DFT results

Compound; Space group; System; Method; Remark; Result
aqueous [Ge(C3H4O3)(OH)2(H2O)] complex; -; "trigonal bipyramidal, singlet, ligand bound by 1 alcohol O and 1 carboxyl O; ligand, in any protonation state: L-lactate"; B3LYP-D4/C-PCM with 12 explicit outer waters; -; "mean bond length from Ge to the ligand's alcohol O 1.808 Å; average Ge–O bond distance for coordinated carboxy groups 1.936 Å; average Ge–OH bond length 1.788 Å; Ge–water bond distance (avg.) 1.938 Å; number of hydrogen bonds accepted from the solute by outer-shell water molecules 4; number of hydrogen bonds donated to the solute by outer-shell water molecules 4"
SiI4 adsorbed on bare Si(100), with buckled dimers (p(2×2)); -; coverage 0.85 per nm², intact; ωB97M-V//r2SCAN+rVV10; "the same calculation in r2SCAN+rVV10 missed its lab check; at best metastable, as a reacted form is lower in r2SCAN+rVV10"; energy of adsorption, negative when adsorption is favorable -0.81 eV
gaseous GeF(NH2)3⁻; -; doublet, anion of: triaminofluorogermane; ωB97X-D3(BJ); the ion is at best metastable; "Ge–F separation 1.919 Å; minimum center–ligand bond length r(Ge–N) 1.890 Å; maximum centre-to-ligand Ge–N distance 1.979 Å; smallest fluorine–germanium–nitrogen angle 91 degrees; ∠(F–Ge–N)_max 174 degrees; θ_min(N–Ge–N) 93 degrees"
α-phase Al2O3(0001) surface after hydroxylation, with an areal density of bridging OH of 15.3 nm⁻²; -; "reaction O-AlMe(OiPr)* + H2O → O-Al(OH)(OiPr)* + CH4 (co-reactant's ligand exchange; following O-H* + AlMe2(OiPr) → O-AlMe(OiPr)* + CH4; the grafted Al is bonded to one O and one OH of the surface), 1.37 nm² cell"; ωB97M-V//r2SCAN+rVV10; r2SCAN+rVV10 missed its lab check on barriers; "ΔE‡ (from the adsorbed state) 0.85 eV; ΔE‡ measured from the infinitely separated reactants 0.07 eV; Eb,rev referenced to the adsorbed products 1.81 eV"
amorphous InGaZnO4 of low density (5.24 g/cm³); -; "Zn atom (with a share of the trapped electrons; neighbours O at 1.92 and 1.95 Å; nearest metal In at 2.53 Å; 2.09 Å from the defect) at an O vacancy (charge 0; the missing O was bonded to 2 In and 1 Zn; nearest metals In at 1.8 Å, Zn at 2.1 Å, In at 2.5 Å, Ga at 3.1 Å and Ga at 3.6 Å)"; LAK ΔSCF on r2SCAN geometries; "not checked against measurements; a learned potential made the glass"; EB(Zn 2p) − ⟨EB(Zn 2p, defect-free film)⟩ 0.60 eV
dissociative electron attachment to gas-phase GeH yielding H⁻ and Ge; -; -; r2SCAN-D4//ωB97X-D3(BJ); "not checked against measurements; an atom's spin-orbit lowering may be too small"; thermodynamic threshold energy at 0 K 2.13 eV
NO overlayer on Ru(0001); -; 1.02 nm² cell; rev-vdW-DF2; -; "work function of the adsorbate-covered surface at 15.7 per nm² 6.96 eV; layer-averaged Bader charge of the adsorbates at a surface density of 15.7 nm⁻² -0.45 e"
gas-phase dissociative electron attachment e⁻ + Ta(NtBu)F2 → Ta(NtBu)F + F⁻; -; -; r2SCAN-D4//ωB97X-D3(BJ); not checked against measurements; thermodynamic threshold energy at 0 K 3.46 eV
Al/Sc-terminated Al3Sc(111) with adsorbed AlH3; -; -; optB88-vdW//rev-vdW-DF2; "the same calculation in rev-vdW-DF2 missed its lab check; some starts fell apart, so it may be short-lived"; "Ead (negative = bound) -1.85 eV; E_f relative to Al(s) and H2(g) -0.65 eV"
bixbyite In2O3; Ia-3; Si on In's site next to interstitial H, charge +2, C1 symmetry, local vibrational mode: the 3rd highest of 7, a bend or wag of H across its bond to O; DFT-r2SCAN; -; "mode kinetic energy fraction on the defect H 0.94; normalized kinetic energy distribution (KED) weight in the mode for a neighboring O atom 0.98 Å away from the defect's H 0.04; angular deviation from ⟨110⟩ of the motion of the hydrogen atom in the defect 7 degrees"
H2O2-mediated Y–O bond scission in the Y2O3 model cluster Y(OH)F(H2O)-OY(OH)2(H2O) in water without cleavage of the etchant's O–O bond; -; 3 further explicit waters, etchant at 1 mol/L, an alternative to the lowest path found, a path on which the metal first binds the new group; PBE0-D3(BJ)/SMD//B3LYP-D4; "this method missed its lab check; the metal has fewer neighbors than in many solids, so may react far more easily than its film; the metal may hold too few waters; ωB97M-V's barriers on metals are below measured ones; forms with a further bridge, which can be much lower, were left out"; Gibbs free energy barrier at 25 °C (largest rise from the reactants or any preceding minimum) 35.0 kJ/mol
ZrN; No. 225; Sn diffusing by the vacancy mechanism, on N's site, paired with a vacancy of N; RPBE on r2SCAN geometries; "not checked against measurements; activation energies built on it missed their lab check"; "activation energy for migration in three dimensions 2.80 eV; E_saddle,max (solute hops) − E_min (solute–vacancy pair) 2.24 eV"
an extra Si atom in amorphous W36Si14N50; -; relaxed from the largest voids, mean over sites; DFT-r2SCAN; a learned potential made the glass; "Si Bader charge at the local minimum 1.75 e; Bader atomic volume of Si in the relaxed resting position 9.2 Å3; local moment on the Si atom at its resting site 0.0 μB; equilibrium distance between Si and the closest atom 1.77 Å"
P at the Σ7(321)[-111] symmetric tilt GB in bcc Mo; -; substituting for Mo, 5.38 solute atoms per nm²; LAK + Landauer transport; "the same calculation in r2SCAN missed its lab check on pure metals' clean boundaries; the solute changed the boundary's structure; may not be converged"; "solute-induced increase in specific grain boundary resistance 0.379 fΩ m²; area-specific resistance 1.18 fΩ m²; mean electron reflection probability 57.5 %; Landauer conductance per unit area 0.4870 ×10¹⁵ S/m²"
AlCl3 adsorbed on bare RuAl(110); -; coverage 1.00 per nm², intact; rev-vdW-DF2; "the same calculation in r2SCAN+rVV10 missed its lab check; at best metastable, as a reacted form is lower in r2SCAN+rVV10"; Ead referenced to 0.5 Al2Cl6 -1.67 eV
CH3 adsorbed on Si-terminated C54-TiSi2(111); -; -; r2SCAN+rVV10//rev-vdW-DF2; the same calculation in rev-vdW-DF2 missed its lab check; "Ead (negative = bound) -2.09 eV; formation energy w.r.t. CH4(g) + H2(g) 0.26 eV"